First-principles data

r²SCAN predicts that cubic BaNbO3 (-0.5% equibiaxial strain in (111)) has a density of states N(E) averaged over approximately E_F ± 0.2 eV of 0.251 states/eV per atom, a strain energy of 0.765 meV/atom and a mean in-plane normal stress in the tension-positive convention of -1.572 GPa.
GW (G0W0 from r2SCAN) predicts that tetragonal Ba3OP2Zn in P4/mmm, No. 123 (at 1.5 GPa) has a calculated E_g of 1.30 eV.
DD-PBE0 gives 8H-silicon carbide in P63mc, No. 186 a calculated E_g of 2.68 eV. In experiments on SiC (P63mc), the band gap is 2.86 eV (8H, indirect, exciton gap).
r²SCAN predicts that LaPd2Sb in Fm-3m has an atomic volume of 21.4 Å³ per atom.
PET-MAD-S 1.6 (machine-learned potential) predicts that monoclinic AsSb2SeY4 in P2/m, No. 10 has an arithmetic mean of the Voigt and Reuss shear moduli of 42.07 GPa, an isotropic Young's modulus in the Voigt–Reuss–Hill (VRH) scheme of 103.9 GPa, a ν (Hill average) of 0.234, an isotropic aggregate V_P of 4.582 km s⁻¹, a shear sound speed (polycrystalline) of 2.698 km s⁻¹ and an elastic Debye temperature θ_D of 296.6 K.
MACE-MPA-0 (machine-learned potential) gives trigonal AlAs3In5Sb3 in P3m1, No. 156 a lowest optical-branch frequency at the BZ center (negative for an imaginary mode) of 23.77 cm-1.
HISS gives cubic Sr2AlNbO6 (strontium aluminum niobate) in Fm-3m, No. 225 (+0.75% equibiaxial strain in (111)) (remark: doubtful) a hole effective mass (harmonic mean over directions) of 1.095 m0.
r²SCAN gives monoclinic CuGaMgTe3 in Cm, No. 8 a B_0 of 47 GPa.
SOGGA11 gives monoclinic Ni6SnSr2 in C2/m, No. 12 a density of states N(E) averaged over approximately E_F ± 0.2 eV of 1.229 states/eV per atom.
r²SCAN gives orthorhombic GaN3Sc2 in Cmcm, No. 63 ((100)-plane biaxial strain: +3%, cell clamped out of plane) a nearest-neighbor distance averaged over all atoms of 2.060 Å, a smallest first-neighbour distance of gallium of 1.954 Å and a largest Ga–ligand distance in the first coordination shell of 2.321 Å.
HSE06 gives orthorhombic CuInS4Sb in Imma, No. 74 a calculated E_g of 0.00 eV.
PBEsol gives tetragonal AuCaHg3 in I4mm, No. 107 (lattice fixed to that of CaAuZn3) a nearest-neighbor distance averaged over all atoms of 2.620 Å and a mean first-shell distance ⟨R⟩ for the Hg site of 2.703 Å.